Compound & Space group & System & Theory & Result \\
\hline
InAs (indium arsenide) & #186 & constrained to the InSb lattice & r2SCAN meta-GGA & mean distance to the nearest neighbour 2.833 Å; mean distance from the As site to its 4 nearest neighbours 2.839 Å \\
TaC (tantalum carbide) & #63 & constrained to the TaB lattice & r2SCAN meta-GGA & mean distance to the nearest neighbour 2.069 Å; mean distance from the C site to its 2 nearest neighbours 2.174 Å \\